First-principles data

Compound, Symmetry, System, Functional, Remark, Result
YPt2Cu2, "I4/mmm, #139", "neutral Pt vacancy (V_Pt), 25-atom cell, from the pure elements", PET-OMAD-S (machine-learned potential), -, defect formation enthalpy ΔHf 1.59 eV
NiPS(010) slab, "P21/c, #14", 8.2 Å film, HSE06, doubtful: it includes the strain energy of another functional's geometry, E_surf 0.33 J/m²
lead(IV) oxide (PbO2), "Pnma, #62", "substitutional Cd impurity at the Pb site (Cd_Pb), 12.5% Cd", LDA, -, density of states within about 0.4 eV of the Fermi energy 0.784 states/eV per atom
BaMn2Ge2(100) slab, "I4/mmm, #139", 8.1 Å film, PBEsol, -, total magnetic moment per atom 0.85 μB/atom